First-principles data

crystal  space group  system  functional  remark  calculated E_gap [eV]  experimental value
Bi2In2S3O3  P1  -  GW (G0W0@r2SCAN)  -  2.13  -
SnS2  Pna21, orthorhombic  -  DD-RSH-CAM  -  3.50  SnS2 (hexagonal, P-3m1): band gap = 2.3 eV
Pt4Sn  I4/m  -  r2SCAN meta-GGA  -  0.00  -
LaCuC2  Amm2, orthorhombic  -  HSE06 hybrid DFT  -  0.00  -
Rb2TaNbO6  Imm2  -  HSE06 hybrid DFT  -  3.70  -
HfAuIn  F-43m, cubic  +2% biaxial strain parallel to (001), zero out-of-plane strain  HSE06 hybrid DFT  -  0.52  -
HgCd2S2Se  Imm2, orthorhombic  -  HSE06 hybrid DFT  -  1.18  -
MoRh6Sn  P4/mmm, tetragonal  -  DFT (PBEsol)  -  0.00  -
LuTaO4  P2/c, monoclinic  fixed GaTaO4 cell  HSE06 hybrid DFT  -  5.68  -
Rb4K2OTe2  I4/mmm  -  HSE06 hybrid DFT  -  2.13  -
In3GaSbAs3  R3m, rhombohedral  -  optB86b-vdW  -  0.00  -
In2AlPSb2  Imm2, orthorhombic  -  SG4  doubtful: the gap is so narrow that the bands may be crossed or inverted  0.10  -
Li2PdIn  F-43m, cubic  -  DFT (PBEsol)  -  0.00  -
IrAgCu3  Cm, monoclinic  biaxial ε∥ = +1.2%, (001) plane  DFT (PBEsol)  -  0.00  -
TiCoCuSn  F-43m, cubic  -  HSE06 hybrid DFT  -  0.32  -
CsGaPH  P3m1, trigonal  -  DFT-LDA  -  1.32  -
RbCoF6  R-3m  on the lattice of RbIrF6  r2SCAN meta-GGA  -  0.53  -
CdCN2  R-3m, rhombohedral  -  vdW-DF3-opt1  -  2.23  -
InGaZnO4  R3m  -  DD-r2SCANH  -  3.72  InGaZnO4 (R-3m): band gap = 3.5 eV (single crystal)
Ba4Zr3PbO12  Im-3m, cubic  -1.6% uniaxial deformation along [111]  r2SCAN+rVV10  -  2.97  -
CuAl3P2Se2  P-4m2, tetragonal  fixed CuGa3P2Se2 cell  HSE06 hybrid DFT  -  1.92  -
ScInS2  P63/mmc, hexagonal  biaxial ε∥ = -3%, (0001) plane  r2SCAN meta-GGA  -  0.68  -
Ta2ZrN3  P-62c, hexagonal  -  WC  -  0.00  -
ordered Ga0.5Al0.5N  R-3m, rhombohedral  P = 8 GPa  DFT (PBEsol)  -  2.51  -
KF2H  P63/mmc, hexagonal  -  QSGW  -  12.89  -
CdNbAu2  P4/mmm, tetragonal  -  BEEF-vdW  -  0.00  -
Na2CdZn3AlGaTe8  P1, triclinic  -  optPBE-vdW  -  1.06  -
CaMo2O4  I41/amd, tetragonal  +3.6% axial strain along [100] at fixed cross-section  DFT (PBEsol)  -  0.00  -
chalcopyrite LiAlTe2  -  -  HSE06 hybrid DFT  -  3.13  -
Ba4PbO5  I4, tetragonal  -  GW (G0W0@HSE06)  -  3.76  -
AlBiO4  P3121, trigonal  -  HSE06 hybrid DFT  -  2.89  -
CsGaTe2  P42/m, tetragonal  -  HSE06 hybrid DFT  -  2.20  -